DFT results

Within r2SCAN+D3(BJ)-ATM, a 2D form of Nb₂CuSe₆ (C2/m) (1 layer thick) is found to have a cleavage energy Ecl of 0.32 J m-2.

Within rVV10, a 2D form of Bi₂STeI₂ (Pm) (2L) is found to have a cleavage energy Ecl of 0.32 J m-2.

Within HSE06+D3, a 2D form of SnHfS₄ (Pmc2₁) (3L) is found to have a cleavage energy Ecl of 0.23 J m-2.

Within HSE06+D3, a 2D form of FeC₆Sn₂N₆ (P3̄) (1 layer thick) is found to have a cleavage energy Ecl of 0.19 J m-2.

A 2D form of UO₂F₂ (R3̄m) (3L) was studied in CHGNet 0.3.0+D3(BJ) (machine-learned potential), where its cleavage energy Ecl equals 0.13 J m-2.

Within HSE06+D3, a 2D form of InClBr₂ (C2) (3L) is found to have a cleavage energy Ecl of 0.13 J m-2.

A 2D form of ZrHf₃SeTe₇ (Cm) (1 layer thick) was studied in r2SCAN+D3(BJ), where its cleavage energy Ecl equals 0.35 J m-2.

Within rev-vdW-DF2, a 2D form of Sn₂VSe₆ (R3̄) (2L) (remark: doubtful) is found to have a cleavage energy Ecl of 0.25 J m-2.

Within rVV10, a 2D form of Ga₂S₃ (Cmc2₁) (2L) is found to have a cleavage energy Ecl of 0.37 J m-2.

Within r2SCAN+D3(BJ), a 2D form of Cu₂STe (P4mm) (3L) is found to have a cleavage energy Ecl of 0.68 J m-2.

A 2D form of MnAsSe₄ (C2/m) (1 layer thick) was studied in DFT (LDA), where its cleavage energy Ecl equals 0.26 J m-2.

Within vdW-DF3-opt1, a 2D form of VSe₂H (R3m) (5L) is found to have a cleavage energy Ecl of 0.36 J m-2.

A 2D form of SnMnS₄ (P2/m) (3L) was studied in rVV10, where its cleavage energy Ecl equals 0.43 J m-2.

Within DFT (LDA), a 2D form of CoNbTe₂ (P3m1) (3L) is found to have a cleavage energy Ecl of 0.37 J m-2.

A 2D form of Ge₂SeTe (Pmc2₁) (3L) was studied in r2SCAN+rVV10 (remark: doubtful: the cells may differ in a second way, such as a distortion that only some of them made, so their differences needn't come from the stated change), where its cleavage energy Ecl equals 0.61 J m-2.

A 2D form of BiSc₂SbTe₆ (Pm) (1 layer thick) was studied in r2SCAN+D3(BJ), where its cleavage energy Ecl equals 0.40 J m-2.

Within PET-OMAD-S+D3(BJ) (machine-learned potential), a 2D form of ZrICl (C2/m) (1 layer thick) is found to have a cleavage energy Ecl of 0.52 J m-2.

Within r2SCAN+D3(BJ), a 2D form of Mo₃Nb₂S₇Se₃ (Cm) (2L) is found to have a cleavage energy Ecl of 0.49 J m-2.

A sheet of BaV2F12 (P1) (2 layers) was studied in rVV10, where its cleavage energy Ecl equals 0.17 J m-2.

Within rVV10, a sheet of Hf2S3Se (Pm) (1 layer) is found to have a cleavage energy Ecl of 0.36 J m-2.

A 2D form of Hf₂SiAsTe₂ (P4̄m2) (1 layer thick) was studied in rVV10, where its cleavage energy Ecl equals 0.46 J m-2.

A 2D form of Ga₂SeS (R3m) (2L) was studied in MACE-MPA-0+D3(BJ) (machine-learned potential), where its cleavage energy Ecl equals 0.33 J m-2.

A 2D form of HfS₂Br₂ (C2/m) (1 layer thick) was studied in PET-OMat-S+D3(BJ) (machine-learned potential), where its cleavage energy Ecl equals 0.25 J m-2.

A 2D form of ZrSHBr (R3m) (1 layer thick) was studied in rVV10, where its cleavage energy Ecl equals 0.42 J m-2.